Computed values

crystal; space group; system; functional; remark; result
MgCuAl; Imma; at 20 GPa; HSE06; without LO-TO splitting; highest optical phonon frequency at Γ 552 cm^-1
monoclinic ordered Sn0.5Si0.125Ge0.375; Cm; -; r2SCAN; -; mean atomic volume 28 A^3/atom
Ti3Mo2; R-3m; -; r2SCAN; -; mean atomic volume 16 A^3/atom
Zn2SnTe4; I-4; -; PBEsol; -; ΔHf -0.3 eV atom⁻¹
tetragonal Na2MnSnS4 (sodium manganese tin sulfide); I-4; +1% biaxial strain in the (001) plane; r2SCAN; -; magnetic moment per atom 0.0 μ_B/atom
trigonal SnPtS2Se2; P3m1; -; HSE06; -; theoretical lowest direct band-gap energy E_dir 1.750 eV
tetragonal PtCoNi2Si2 (platinum cobalt nickel silicide); P4mm; -; HSE06; "doubtful: a missing or small moment may come from starting with too little spin, or none; without LO-TO splitting"; highest optical phonon frequency at Γ 494 cm^-1
TlHfS2Cl; P21/m; -1.5% uniaxial strain along [010]; evGW@r²SCAN; -; theoretical band gap 3.0 eV
tetragonal Ti2HfSb (titanium hafnium antimonide); P4/mmm; -; MS-PBEl; doubtful: it includes the strain energy of another functional's geometry; ΔHf -0.4 eV atom⁻¹
NaCaBN2; I-4m2; -; PET-MAD-S 1.6 (machine-learned potential); -; compression modulus 58 GPa
rhombohedral RbK2LaCl6 (rubidium potassium lanthanum chloride); R3; -; r2SCAN; -; "lattice parameter a 7.835 Å; density ρ 2.372 g/cm^3; mean distance to the closest neighbouring atom 2.909 Å; distance from chlorine to the closest atom in its first coordination shell 2.805 Å; largest Cl–ligand distance in the first coordination shell 3.217 Å"
tetragonal ordered Cs0.5Rb0.25K0.25H; P4/mmm; -; r2SCAN; -; ΔHf -0.2 eV atom⁻¹